Crystal; Symmetry; System; Theory; Result
Ga₂Al₂As₃Sb; Fmm2; -; GFN1-xTB (tight binding); elastic Debye temperature θ_D 254.8 K
GaBP₂; P3m1; (10-10) biaxial strain, ε_∥ = +2.4%, ε_⊥ = 0; DFT (r2SCAN); "mean nearest-neighbour (NN) spacing 2.107 Å; shortest center-to-vertex distance in the P coordination polyhedron 2.015 Å; maximum first-shell P–neighbour separation r_max 2.402 Å"
W₂Ir₃Zn; P4/mmm; -; optB86b-vdW; enthalpy of formation -0.30 eV atom⁻¹
CsMgTlF₄; I4mm; -; DFT (r2SCAN); volume 17.7 A^3/atom
Ti₄O; Pm-3m; -; DFT (PBEsol); "lowest zone-center optical phonon frequency (negative if imaginary) 207.4 1/cm; electron-phonon coupling strength λ 0.401; electron MFP at 300 K 4.274 nm"
CsCuS; Cmcm; -; MS-PBEl; electron effective mass 0.57 m_0
rocksalt LaO; -; (001) in-plane biaxial strain of -3%; rVV10; volume 16.8 A^3/atom
SrNiCu₂; R3m; -; DFT (PBEsol); "elastic modulus C13 20.53 GPa; elastic modulus C33 107.0 GPa; elastic modulus C44 13.02 GPa; isotropic Poisson ratio (VRH) 0.304; aggregate compressional wave velocity V_P 4.252 km/s; transverse sound velocity v_t of the polycrystalline aggregate 2.255 km/s"